Simulation summary

According to GGA-PBEsol, a two-dimensional (2D) nanosheet of HfSTe (biaxial in-plane strain ε = +0.75%) has an energy relative to the unstrained cell of 1.044 meV/atom and a mean in-plane stress, positive in tension of 0.499 N/m.
According to SevenNet-l3i5 (machine-learned potential), HfSnSi2O8 in No. 119 (+2% (110) biaxial strain) has an energy relative to the unstrained cell of 8.075 meV/atom and a mean in-plane stress, positive in tension of 5.812 GPa.
At the SevenNet-0 (machine-learned potential) level, In2GaP3 in No. 119 (-3% (001) biaxial strain, out-of-plane dimension fixed) shows an energy relative to the unstrained cell of 20.23 meV/atom and a mean in-plane stress, positive in tension of -4.699 GPa.
At the GGA-PBEsol level, BaCaSb4 in No. 6 (-3% (100) biaxial strain, out-of-plane dimension fixed) shows an energy relative to the unstrained cell of 16.61 meV/atom and a mean in-plane stress, positive in tension of -3.069 GPa.
According to GFN1-xTB (tight binding), InGaP2 in No. 156 (uniaxial strain ε = -1% along [1-100]) has an energy relative to the unstrained cell of 0.588 meV/atom and a uniaxial stress, positive in tension of -0.813 GPa.
At the LDA level, In3Ga2As5 in No. 160 (+0.8% (11-20) biaxial strain) shows an energy relative to the unstrained cell of 1.216 meV/atom and a mean in-plane stress, positive in tension of 0.968 GPa.
At the GFN1-xTB (tight binding) level, brookite TiO2 (-4.5% (001) biaxial strain, out-of-plane dimension fixed) shows an energy relative to the unstrained cell of 44.20 meV/atom and a mean in-plane stress, positive in tension of -17.86 GPa.
At the MEAM (force field) level, MnFe2Ni2 in No. 107 (uniaxial strain ε = +2% along [001]) shows an energy relative to the unstrained cell of 1.645 meV/atom and a uniaxial stress, positive in tension of 2.344 GPa.
At the SevenNet-0 (machine-learned potential) level, Ti2NbVO8 in Pmmm (+1% biaxial strain in the (100) plane) shows an energy relative to the unstrained cell of 1.833 meV/atom and a mean in-plane stress, positive in tension of 2.657 GPa.
According to rev-vdW-DF2, SnSSe in No. 156 (+1.2% (0001) biaxial strain) has an energy relative to the unstrained cell of 2.535 meV/atom and a mean in-plane stress, positive in tension of 1.378 GPa.
At the GGA-PBEsol level, La2PbS4 in No. 122 (-0.8% (110) biaxial strain) shows an energy relative to the unstrained cell of 1.128 meV/atom and a mean in-plane stress, positive in tension of -0.937 GPa.
According to GGA-PBE, WMoO6 in No. 99 (+2.4% (001) biaxial strain, out-of-plane dimension fixed) (remark: doubtful) has an energy relative to the unstrained cell of 22.51 meV/atom.
At the CHGNet 0.3.0 (machine-learned potential) level, TiCoNiSi6 in No. 107 (uniaxial strain ε = +4.5% along [100]) shows an energy relative to the unstrained cell of 7.113 meV/atom and a uniaxial stress, positive in tension of 3.168 GPa.
According to MACE-MPA-0 (machine-learned potential), hexagonal CuS (under uniaxial strain of +3.6% in the [0001] direction, other dimensions fixed) has an energy relative to the unstrained cell of 10.47 meV/atom and a uniaxial stress, positive in tension of 5.090 GPa.
At the rigid-ion Morse (force field) level, Mg3ZnO4 in No. 166 (-1% (0001) biaxial strain) shows an energy relative to the unstrained cell of 2.149 meV/atom and a mean in-plane stress, positive in tension of -3.725 GPa.
According to r²SCAN, epsilon-FeSi (+2% (111) biaxial strain) has an energy relative to the unstrained cell of 13.54 meV/atom and a mean in-plane stress, positive in tension of 9.918 GPa.